{"formula": "amorphous HfO2", "case": "one Kr atom, at one cell's lowest site, centred 1.94 Å from the nearest atom of the undisturbed glass, closest contact Kr to O 2.70 Å", "xc": "PBE0-D3(BJ) on r²SCAN+rVV10 geometries", "remark": "not checked against measurements; a learned potential made the glass; bonds of the glass change", "solution energy (from the free gas, negative if bound) [eV]": 2.32}
{"formula": "Rh", "sg": "Fm-3m", "case": "Te on Rh's site", "xc": "PBEsol + defect scattering theory", "residual resistivity in the dilute limit [μΩ cm per at.%]": 3.88}
{"formula": "polar o-ZrO2 with 9.38% of the cations replaced by Mn and 4.69% of the O sites left vacant as compensation", "case": "unstressed, disorder represented by a single Zr29Mn3O61 quasirandom cell", "xc": "DFT (PBEsol)", "remark": "not checked against measurements; a more distorted form of the stress-free polar phase is lower", "mean optical permittivity": 5.57}
{"formula": "reduced-density amorphous InGaZnO4 (ρ = 5.24 g cm⁻³)", "case": "O atom (bonded to 3 In and 1 Ga at 1.86 to 2.36 Å), no defects, quench #5", "xc": "r²SCAN with semicore states", "remark": "such values missed their lab check; a learned potential made the glass", "quadrupole coupling C_Q of ¹⁷O [MHz]": 2.29}
{"formula": "argutite (GeO2)", "case": "Cu_Ge, charge -1, spin 1, about D2h symmetry, nucleus: Cu with 6 O at 1.94 to 1.96 Å, part of the defect and with the most spin", "xc": "DD-PBE0 on HSE06 geometries", "net spin on the atom (in its Voronoi cell) [electrons]": 1.145}
{"formula": "gas-phase dissociative electron attachment e⁻ + ZnMe(OH) → ZnMe⁻ + OH", "xc": "r²SCAN-D4//ωB97X-D3(BJ)", "remark": "not checked against measurements", "thermochemical threshold energy at 0 K [eV]": 3.53}
{"formula": "CoSi2(111) without adsorbates, its outer trilayer consisting of one Co plane between two Si planes", "case": "O atom (in C2CoNO3; bonded to N) of reacted Co(CO)3(NO) (split into C2CoNO3 (on Co and Si) and CO (on Co)), coverage = 0.91/nm2", "xc": "RPBE ΔSCF on r²SCAN+rVV10 geometries", "remark": "not checked against measurements; other products may be lower", "core-level O 1s binding-energy shift (relative to O bonded to N in gaseous Co(CO)3(NO), after adding the adsorbate-free surface's work function) [eV]": -2.38}
{"formula": "hexagonal HfAuGa", "sg": "#187", "case": "relaxed using the r2SCAN functional", "xc": "r²SCAN + Boltzmann transport with a constant mean free path", "remark": "this method missed its lab check; the mean Hall coefficient's sign depends on the scattering that is assumed; the bands' parts of the mean Hall coefficient nearly cancel, so unequal scattering could change even its sign", "ordinary weak-field Hall coefficient at 295 K (negative if electron-like) (field along a) [×10⁻¹⁰ m³/C]": -17.9, "ordinary weak-field Hall coefficient at 295 K (negative if electron-like) (field along c) [×10⁻¹⁰ m³/C]": 21.3, "ordinary weak-field Hall coefficient at 295 K (negative if electron-like) (averaged over directions) [×10⁻¹⁰ m³/C]": -4.81}
{"formula": "hydroxylated rutile SnO2(110), with 4.7 terminal OH and 4.7 bridging OH per nm², after replacing 4.7 OH per nm² by F", "case": "reaction OH(surface) + HF(g) → F(surface) + H2O(g), lateral cell area of 1.29 nm²", "xc": "RPBE//r²SCAN+rVV10", "remark": "not checked against measurements; sensitive to the slab's thickness", "mean reaction energy (from zero up to this coverage) [eV]": -0.31, "mean reaction energy (from 2.3 per nm² up to this coverage) [eV]": -0.30}
{"formula": "near-interface oxygen vacancy in a-HfO2/a-Al2O3", "case": "layer: amorphous HfO2, distance from interface 2: 0.5 Å, bonded atoms: 1 Al + 3 Hf", "xc": "r2SCAN meta-GGA", "remark": "one site in one model; a metastable level in HSE06; not converged with the cell's size; the same calculation in HSE06 missed its lab check", "transition level above valence band of amorphous HfO2 (-1/-2) [eV]": 3.14}
{"formula": "the reaction BHCl2* → BCl2* + H* on Co(0001)", "xc": "RPBE//rev-vdW-DF2", "activation barrier from the adsorbed reactant [eV]": 0.27, "energy of the transition state relative to the gas-phase reactant [eV]": -0.28}
{"formula": "the reaction TaCp(CO)4(g) + 2 SiCl4(g) + 13/2 H2(g) → TaSi2(s) + 5/2 C2H4(g) + 4 CO(g) + 8 HCl(g)", "xc": "rev-vdW-DF2", "remark": "this method missed its lab check, putting depositions too far uphill", "electronic reaction energy [eV]": 8.44, "reaction free energy with each gas at 1 bar (200 °C) [eV]": 4.49, "reaction free energy with each gas at 1 bar (300 °C) [eV]": 3.64, "reaction free energy with each gas at 1 bar (400 °C) [eV]": 2.82}
{"formula": "Na–Ca pair (neutral atoms, isolated)", "case": "lowest state found, head-on (180° c.m. scattering), c.m. energies", "xc": "scalar-relativistic Hartree-Fock", "remark": "not checked against measurements", "distance of closest approach (at 1 eV) [Å]": 2.666, "distance of closest approach (at 3 eV) [Å]": 2.117, "distance of closest approach (at 10 eV) [Å]": 1.567, "distance of closest approach (at 30 eV) [Å]": 1.226, "distance of closest approach (at 100 eV) [Å]": 0.872, "distance of closest approach (at 300 eV) [Å]": 0.612}
{"formula": "interstitial-type O defect near the boundary of non-crystalline HfO2 on non-crystalline In3GaZn2O8", "case": "5.9 Å into the amorphous HfO2 from interface 1, bonded to 2 Hf + 1 O at charge +2, bonded to 3 Hf at charge -2, Fermi level at the VBM of amorphous In3GaZn2O8, against O2 molecules", "xc": "HISS", "remark": "one site in one model; not checked against measurements", "formation energy (charge +1) [eV]": 1.88, "formation energy (charge 0) [eV]": 0.60, "formation energy (charge -1) [eV]": 2.91}
{"formula": "HNEtMe adsorbed on hydroxylated α-Al2O3(0001), with 15.3 bridging OH per nm²", "case": "0.73 intact molecules per nm²", "xc": "r²SCAN+rVV10", "deformation energy of the surface [eV]": 0.04, "deformation energy of the adsorbate [eV]": 0.01, "interaction energy of the deformed adsorbate and surface [eV]": -0.75, "nonlocal dispersion term of the adsorption energy [eV]": -0.27}
{"formula": "amorphous SiO2 with 4.1 OH/nm²", "case": "reaction [CO2]H* + RuO4 → [CO2]ORuO2(OH)* at a full inhibitor layer of HCOOH (bound by HCOOH + OH* → CHO2* + H2O; 4.1 per nm²), less one molecule per cell,, 1.45 nm² surface unit cell, gas-phase pressure of 10 Pa", "xc": "transition-state theory on optB88-vdW//r²SCAN+rVV10", "remark": "not checked against measurements; one patch of a glass that a learned potential made; the reference layer relaxed to a lower form; the slab has a lower form; with estimated vibrations", "Arrhenius activation energy of the reaction from the adsorbed state (250 °C) [eV]": 0.74, "log10 of the rate constant of the reaction from the adsorbed state in s⁻¹ (250 °C)": 4.6, "log10 of the reverse rate constant in s⁻¹ (250 °C)": -2.7, "log10 of the reaction probability per collision (250 °C)": -4.6}